Computed values

Calculations on a (010)-oriented surface of orthorhombic CrNb5 (Cmmm) (film thickness 13.4 Å) with mBEEF yield a DOS within ~0.2 eV of E_F of 1.132 states/eV per atom. Calculations on neutral interstitial H in monoclinic Hf4Se5Te3 (Pm) (vs. pure elements, 24 atoms/cell) with DFT-LDA (remark: doubtful: it includes the strain energy of another functional's geometry) yield an energy of formation of 0.47 eV. With HSE06 hybrid DFT, we obtain for CoNi4Al5 (C2/m) a DOS within ~0.2 eV of E_F of 0.320 states/eV per atom. With r2SCAN+rVV10, we obtain for Al replacing Fe in orthorhombic Pt3Co3Fe2 (Pmmm) (1 out of 8) a DOS within ~0.4 eV of E_F of 0.605 states/eV per atom, a spin polarization ratio near the Fermi energy of -57.49 %, a total magnetic moment per cell of 48.99 Bohr magnetons and a largest local magnetic moment (spin contribution) of 3.310 Bohr magnetons. Calculations on a (100)-oriented surface of tetragonal IrTaSr (P4/nmm) (film thickness 4.5 Å) with r2SCAN meta-GGA yield a work function Φ of 2.40 eV. With optB88-vdW, we obtain for a freestanding sheet of trigonal SnHf2S6 (P-31m) (3-layer-thick film) a calculated E_g (direct) of 1.138 eV. Calculations on Tl replacing Ga (5-fold site) in orthorhombic Al4Ga3CuBa2 (C222) (1 out of 9) with r2SCAN meta-GGA yield an energy of substitution of 0.56 eV. With SCAN, we obtain for a (11-20)-oriented surface of rhombohedral RhCsSe2 (R3m) (film thickness 7.8 Å) an ionisation energy of 3.25 eV. Calculations on a (010)-oriented surface of orthorhombic Mo3W2Ta3 (Immm) (film thickness 6.7 Å) with DFT-LDA yield a DOS within ~0.2 eV of E_F of 0.967 states/eV per atom. With DFT (PBEsol), we obtain for Mg3RuRh2Sn3 (P-62m) (remark: without LO-TO splitting) a highest optical phonon frequency at Γ of 277 cm-1. Calculations on the (11-20) surface of Mg2Ag3In (P-3m1) (7.0 Å film) with DFT-LDA (remark: doubtful: it includes the strain energy of another functional's geometry) yield a specific surface energy of 0.97 J/m2. With HSE03, we obtain for a (110)-oriented surface of tetragonal Be2SeTe (I-42d) (film thickness 11.4 Å) (remark: doubtful: it includes the strain energy of another functional's geometry) a specific surface energy of 0.46 J/m2. Calculations on orthorhombic Au2Ag2Pd4Pt (Immm) with EAM (force field) yield a mean atomic volume of 15.6 Å³ per atom. Calculations on a neutral O-site vacancy (site 3 of 3) in monoclinic VSrP2O8 (C2/m) (vs. pure elements, 48 atoms/cell) with DFT (PBEsol) yield an energy of formation of 4.42 eV. With PET-MAD-S 1.6 (machine-learned potential), we obtain for the (11-20) surface of ZrCuAl (P-6m2) (4.2 Å film) a specific surface energy of 1.81 J/m2. Calculations on CaScTiPt2 (I-4m2) with HSE06 hybrid DFT yield a calculated bandgap of 0.00 eV. Calculations on orthorhombic Cu2Y2O2SeS (Imma) with r2SCAN+rVV10 (remark: doubtful: it includes the strain energy of another functional's geometry) yield a mixing energy relative to YCuOSe and YCuOS in the P4/nmm structure of 3.753 meV per atom. With rev-vdW-DF2, we obtain for a (010)-oriented surface of orthorhombic Zn5Pd6Hf (Cmmm) (film thickness 18.1 Å) a work function Φ of 4.53 eV. With HSE06 hybrid DFT, we obtain for VSnO2 (R-3m) a net magnetization of 0.50 Bohr magnetons per atom. Calculations on a (001)-oriented surface of orthorhombic InLuO3 (Pnma) (film thickness 10.8 Å) with HISS+SOC (remark: doubtful: it includes the strain energy of another functional's geometry) yield a specific surface energy of 1.58 J/m2. With GFN1-xTB (tight binding), we obtain for a neutral Si-site vacancy (site 2 of 4) in tetragonal Ge3Si4 (I-4m2) (28-atom host supercell) a calculated energy gap between occupied and unoccupied states of 0.000 eV. Calculations on Sc6BiO12 (R-3) with BLYP yield a DOS within ~0.4 eV of E_F of 0.560 states/eV per atom. Calculations on a (100)-oriented surface of orthorhombic WVAsP (Pmn2_1) (film thickness 9.8 Å) with PBEsol+DMFT yield a calculated bandgap of 0.00 eV. Calculations on a neutral C-site vacancy (5-fold site) in orthorhombic RbC (Pnma) (32-atom host supercell) with HSE06 hybrid DFT yield a calculated largest energy gap near the Fermi level of 1.616 eV, a calculated energy gap between occupied and unoccupied states of 1.616 eV and a total magnetic moment per cell of 2 Bohr magnetons. With HSEsol, we obtain for a (100)-oriented surface of tetragonal AlAg3La (I4mm) (film thickness 8.6 Å) (remark: doubtful: it includes the strain energy of another functional's geometry) a specific surface energy of 1.00 J/m2. With r2SCAN meta-GGA, we obtain for a (110)-oriented surface of MnP-type tungsten monophosphide (film thickness 4.2 Å) a DOS within ~0.2 eV of E_F of 0.448 states/eV per atom. Calculations on a neutral Mg-site vacancy in orthorhombic Rh2MgSi (Cmcm) (24-atom host supercell) with r2SCAN+SOC yield a DOS within ~0.4 eV of E_F of 0.532 states/eV per atom. Calculations on neutral antisite Pd on the Al sublattice in rhombohedral AlPd2Ba (R-3m) (52-atom host supercell) with r2SCAN meta-GGA yield a DOS within ~0.4 eV of E_F of 0.427 states/eV per atom. Calculations on Pt replacing Au in tetragonal AuVTi2 (P4/mmm) (1 out of 8) with r2SCAN+rVV10 yield a DOS within ~0.4 eV of E_F of 1.073 states/eV per atom. Calculations on the (110) surface of Ta8V (I4/mmm) (13.8 Å film) with r2SCAN meta-GGA yield a DOS within ~0.2 eV of E_F of 1.258 states/eV per atom. With HSE06 hybrid DFT, we obtain for triclinic Ge5S2SeTe2 (P1) a calculated energy gap between occupied and unoccupied states of 0.060 eV. With r2SCAN+SOC, we obtain for a (10-10)-oriented surface of hexagonal Al3CuPd2La3 (P-62m) (film thickness 18.8 Å) a calculated bandgap of 0.00 eV.